Calculated properties

MnFeSi2 (Fm-3m), Re substituting for Mn, 1 in 8 by r²SCAN -> density of states within about 0.4 eV of the Fermi energy 0.691 states/eV per atom
Ta6AlGe (Pm-3) by r²SCAN -> density of states within about 0.4 eV of the Fermi energy 1.006 states/eV per atom
UAuCu4 (F-43m), Zn substituting for Cu, 25% Zn by HSE (remark: not the ground state) -> density of states within about 0.4 eV of the Fermi energy 0.201 states/eV per atom, spin polarization ratio near the Fermi energy 82.63 %, net spin magnetization integrated over the cell 2 Bohr magnetons, largest local spin magnetic moment μ_spin 1.946 Bohr magnetons
Ba2IrO4 (I4/mmm), Sn substituting for Ir, 1 in 5 by SOGGA -> density of states within about 0.4 eV of the Fermi energy 0.393 states/eV per atom
CaRhAsF (P4/nmm) by r²SCAN -> density of states within about 0.4 eV of the Fermi energy 0.457 states/eV per atom
D03 Mn3Si, Pd_{Si} center, 1/8 substitution by SOGGA -> density of states within about 0.4 eV of the Fermi energy 1.321 states/eV per atom, spin polarization ratio near the Fermi energy 31.62 %, net spin magnetization integrated over the cell 55.2 Bohr magnetons, largest local spin magnetic moment μ_spin 2.793 Bohr magnetons
Hf2Pt9Bi (P4/mmm), V_{Pt}⁰ center (site 1 of 4), simulation box of 24 atoms by GGA-PBEsol -> density of states within about 0.4 eV of the Fermi energy 0.436 states/eV per atom
WMo3N2 (P-4m2), neutral W vacancy, 24-atom cell by r2SCAN+SOC -> density of states within about 0.4 eV of the Fermi energy 0.533 states/eV per atom
Ta5GaB2 (Fmmm), neutral Ga vacancy, 32-atom cell by BEEF-vdW -> density of states within about 0.4 eV of the Fermi energy 0.595 states/eV per atom
EuMg2Sb2 (P-3m1), As_{Sb} center, 16.7% As doping by r²SCAN -> density of states within about 0.4 eV of the Fermi energy 1.261 states/eV per atom, spin polarization ratio near the Fermi energy 98.26 %, net spin magnetization integrated over the cell 21 Bohr magnetons, largest local spin magnetic moment μ_spin 6.559 Bohr magnetons
Sn4SbP2 (R-3m), Bi_{Sn} center (6-fold site), 1/16 substitution by GGA-PBEsol -> density of states within about 0.4 eV of the Fermi energy 0.355 states/eV per atom
Ge3Bi2Te6 (Cm), I_{Te} center (site 4 of 6), 1/18 substitution by HSE -> density of states within about 0.4 eV of the Fermi energy 0.244 states/eV per atom
Ta3W2N5 (Amm2), V_{Ta}⁰ center (site 3 of 3), simulation box of 50 atoms by HSE -> density of states within about 0.4 eV of the Fermi energy 0.221 states/eV per atom
La7Pt2Te2 (Imm2), Sr_{La} center (3-fold site), 1/21 substitution by GGA-PBEsol -> density of states within about 0.4 eV of the Fermi energy 1.080 states/eV per atom
HfMoN (P3m1), V_{Hf}⁰ center, simulation box of 27 atoms by r²SCAN -> density of states within about 0.4 eV of the Fermi energy 0.450 states/eV per atom
TiCo4Ge6 (I-42m) by r²SCAN -> density of states within about 0.4 eV of the Fermi energy 0.528 states/eV per atom